PBEsol ΔSCF on r²SCAN+rVV10 geometries run on amorphous Si3N4 with 4.3 NH2 and 4.3 NH per nm², N atom (bonded to 2 C and Mo, and to Si of the surface) of intact adsorbed Mo(NMe2)4, coverage 0.86 per nm² (remark: its lab check passed, but had no case like this; one small patch, and a learned potential made the glass; the surface is metastable, as it has a lower form; partly dissociated, with a bond stretched by over 18%; a bond of the surface opens) finished: N 1s core-electron binding energy (CEBE) from the adsorbate-free substrate's vacuum level on a scale anchored to one measured line = 403.62 eV, N 1s core-level shift with respect to the substrate line = 2.45 eV
r²SCAN ΔSCF on r²SCAN+rVV10 geometries run on OH/H-terminated Si(100)-(2×1) (one of each per dimer, all OH on the same side of the dimer row), N atom (in C11H24N3Zr; bonded to 2 C and Zr; accepting an H bond from O; one of 2 alike) of reacted ZrCp(NMe2)3 (turned into C11H24N3Zr (with H from the slab, on O)), at a coverage of 0.85/nm² (remark: its lab check passed, but had no case like this; other products may be lower) finished: N 1s core-electron binding energy (CEBE) from the adsorbate-free substrate's vacuum level on a scale anchored to one measured line = 402.10 eV
r²SCAN ΔSCF on r²SCAN+rVV10 geometries run on bare TiN(100), surface N atom (bonded to 5 Ti, and to Si of the adsorbate; 0.2 Å above the adsorbate-free surface's top heavy atom) beside reacted SiMe3Cl (split into C3H9Si (on N and Ti) and Cl (on Ti)), coverage 0.86 per nm² (remark: its lab check passed, but had no case like this; other products may be lower) finished: Fermi-referenced N 1s XPS binding energy calibrated to a single measured peak = 397.59 eV, N 1s core-level shift with respect to the substrate line = 0.37 eV, N 1s XPS shift due to initial-state effects, measured from the substrate's own peak = 0.07 eV, final-state contribution to the N 1s core-level shift relative to the substrate peak = 0.30 eV
r²SCAN ΔSCF on r²SCAN+rVV10 geometries run on Mo(110), with half a layer of O in threefold hollows (2×1), N atom (bonded to 2 C and Zr; one of 2 alike) of intact adsorbed Zr(NMe2)4, coverage 0.89 per nm² (remark: its lab check passed, but had no case like this; partly dissociated, with a bond stretched by over 18%; the hole is probably overscreened in this small cell) finished: Fermi-referenced N 1s XPS binding energy calibrated to a single measured peak = 397.99 eV